Sn3S5Se (P3m1), -1.5% biaxial strain in the (0001) plane
functional: PBE+D3(BJ)
hole effective mass (harmonic mean over directions): 0.490 mₑ
E<sub>strain</sub>: 4.837 meV/atom
mean biaxial stress (tension positive): -2.262 GPa